| compound | space group | method | remark | energy of mixing ΔE_mix (reference states: WPt2Cu and MoPt2Cu, both in space group P4/mmm) [meV/atom] |
|---|---|---|---|---|
| Cu3MoPt6W2 | #65 | AM05 | doubtful: it includes the strain energy of another functional's geometry | -2.036 |